First-principles data

DFT-r2SCAN predicts that Y3AlSi3 in Cmcm has a stiffness matrix element C44 of 54.2 GPa, a stiffness matrix element C55 of 77.7 GPa and a stiffness matrix element C66 of 73.2 GPa. r2SCAN+U predicts that KVO(PO4) in P212121 has a stiffness matrix element C11 of 72.9 GPa, a stiffness matrix element C12 of 17.7 GPa, a stiffness matrix element C13 of 22.6 GPa, a stiffness matrix element C22 of 56.3 GPa, a stiffness matrix element C23 of 40.1 GPa and a stiffness matrix element C33 of 74.1 GPa. DFT-r2SCAN predicts that Ca₃Ni₄Al₂ in C2/m has a stiffness matrix element C44 of 36.3 GPa, a stiffness matrix element C55 of 21.3 GPa, a stiffness matrix element C66 of 24.9 GPa, a stiffness matrix element C15 of -4.0 GPa, a stiffness matrix element C25 of 4.8 GPa and a stiffness matrix element C35 of 4.7 GPa. DFT-r2SCAN gives BaSr₅Mg₆ in Cmmm a stiffness matrix element C11 of 41.6 GPa, a stiffness matrix element C12 of 1.4 GPa, a stiffness matrix element C13 of 16.5 GPa, a stiffness matrix element C22 of 41.1 GPa, a stiffness matrix element C23 of 16.6 GPa and a stiffness matrix element C33 of 25.8 GPa. DFT-r2SCAN gives Hf3O3N2 in Cm a stiffness matrix element C11 of 338 GPa, a stiffness matrix element C12 of 156 GPa, a stiffness matrix element C13 of 98.5 GPa, a stiffness matrix element C22 of 328 GPa, a stiffness matrix element C23 of 132 GPa and a stiffness matrix element C33 of 320 GPa. DFT-r2SCAN gives KInS2 in R-3m a stiffness matrix element C11 of 90.7 GPa, a stiffness matrix element C12 of 39.7 GPa, a stiffness matrix element C13 of 27.6 GPa, a stiffness matrix element C33 of 83.5 GPa, a stiffness matrix element C44 of 26.8 GPa and a stiffness matrix element C14 of 4.6 GPa. DFT-r2SCAN predicts that Hf₂Rh₄Pd₂B in I4/mmm has a stiffness matrix element C11 of 374 GPa, a stiffness matrix element C12 of 130 GPa, a stiffness matrix element C13 of 178 GPa, a stiffness matrix element C33 of 331 GPa, a stiffness matrix element C44 of 94.6 GPa and a stiffness matrix element C66 of 76.0 GPa. DFT-r2SCAN gives Fe₃Al₄ in C2/m a stiffness matrix element C46 of -3.2 GPa. DFT-r2SCAN predicts that La₂Fe₂Ge₂C in C2/m has a stiffness matrix element C11 of 182 GPa, a stiffness matrix element C12 of 35.5 GPa, a stiffness matrix element C13 of 32.1 GPa, a stiffness matrix element C22 of 187 GPa, a stiffness matrix element C23 of 67.2 GPa and a stiffness matrix element C33 of 128 GPa. DFT-r2SCAN gives Sc₃Mg₂Cu₂ in Cmmm a stiffness matrix element C44 of 8.6 GPa, a stiffness matrix element C55 of 49.5 GPa and a stiffness matrix element C66 of 43.8 GPa. DFT-r2SCAN gives CaCo4Ga8 in I4/mmm a stiffness matrix element C11 of 214 GPa, a stiffness matrix element C12 of 59.0 GPa, a stiffness matrix element C13 of 53.1 GPa, a stiffness matrix element C33 of 216 GPa, a stiffness matrix element C44 of 65.1 GPa and a stiffness matrix element C66 of 56.7 GPa. DFT-r2SCAN gives Rh3PtIn4 in I4/mmm (remark: elastically unstable) a stiffness matrix element C11 of 266 GPa, a stiffness matrix element C12 of 103 GPa, a stiffness matrix element C13 of 135 GPa, a stiffness matrix element C33 of 238 GPa, a stiffness matrix element C44 of 75.0 GPa and a stiffness matrix element C66 of -20.9 GPa. r2SCAN+U predicts that LiFe(AsO₄)(OH) in P1̄ has a stiffness matrix element C24 of -6.1 GPa, a stiffness matrix element C25 of -3.1 GPa, a stiffness matrix element C26 of -1.3 GPa, a stiffness matrix element C34 of 4.3 GPa, a stiffness matrix element C35 of 8.8 GPa and a stiffness matrix element C36 of 1.5 GPa. DFT-r2SCAN predicts that Ca₃MoO₆ in R3̄ has a stiffness matrix element C15 of 8.8 GPa. r2SCAN+rVV10 gives La6GeAs3S2 in C2/m a stiffness matrix element C11 of 163 GPa, a stiffness matrix element C12 of 27.4 GPa, a stiffness matrix element C13 of 30.3 GPa, a stiffness matrix element C22 of 125 GPa, a stiffness matrix element C23 of 64.5 GPa and a stiffness matrix element C33 of 120 GPa. DFT-r2SCAN predicts that Mg₂Pd₃Ga in P3̄m1 has a stiffness matrix element C11 of 195 GPa, a stiffness matrix element C12 of 99.6 GPa, a stiffness matrix element C13 of 78.3 GPa, a stiffness matrix element C33 of 209 GPa, a stiffness matrix element C44 of 27.2 GPa and a stiffness matrix element C14 of -26.6 GPa. DFT-r2SCAN gives LaYIn2 in Pmmm a stiffness matrix element C11 of 75.3 GPa, a stiffness matrix element C12 of 51.6 GPa, a stiffness matrix element C13 of 31.7 GPa, a stiffness matrix element C22 of 81.1 GPa, a stiffness matrix element C23 of 45.1 GPa and a stiffness matrix element C33 of 87.1 GPa. r2SCAN+U gives In₂Cr₃O₈ in C2/m a stiffness matrix element C44 of 81.3 GPa, a stiffness matrix element C55 of 63.8 GPa, a stiffness matrix element C66 of 39.5 GPa, a stiffness matrix element C15 of 16.4 GPa, a stiffness matrix element C25 of -0.5 GPa and a stiffness matrix element C35 of -23.9 GPa. DFT-r2SCAN predicts that Ca₂AuP in Fm3̄m has a stiffness matrix element C11 of 136 GPa, a stiffness matrix element C12 of 20.8 GPa and a stiffness matrix element C44 of 22.9 GPa. DFT-r2SCAN predicts that Fe₂Pd₅Au₂ in C2/m has a stiffness matrix element C11 of 208 GPa, a stiffness matrix element C12 of 157 GPa, a stiffness matrix element C13 of 139 GPa, a stiffness matrix element C22 of 205 GPa, a stiffness matrix element C23 of 159 GPa and a stiffness matrix element C33 of 217 GPa. DFT-r2SCAN predicts that LaPt in Pnma has a stiffness matrix element C44 of 33.5 GPa, a stiffness matrix element C55 of 20.8 GPa and a stiffness matrix element C66 of 27.0 GPa. DFT-r2SCAN predicts that W₂CrAl in Immm has a stiffness matrix element C11 of 341 GPa, a stiffness matrix element C12 of 158 GPa, a stiffness matrix element C13 of 143 GPa, a stiffness matrix element C22 of 428 GPa, a stiffness matrix element C23 of 89.5 GPa and a stiffness matrix element C33 of 403 GPa. r2SCAN+U predicts that Zn2FeTeO6 in P1 has a stiffness matrix element C11 of 290 GPa, a stiffness matrix element C12 of 159 GPa, a stiffness matrix element C13 of 112 GPa, a stiffness matrix element C22 of 256 GPa, a stiffness matrix element C23 of 108 GPa and a stiffness matrix element C33 of 235 GPa. DFT-r2SCAN predicts that Cu₅ZnGa₂ in P4/mmm has a stiffness matrix element C11 of 241 GPa, a stiffness matrix element C12 of 44.7 GPa, a stiffness matrix element C13 of 134 GPa, a stiffness matrix element C33 of 152 GPa, a stiffness matrix element C44 of 96.9 GPa and a stiffness matrix element C66 of 5.1 GPa.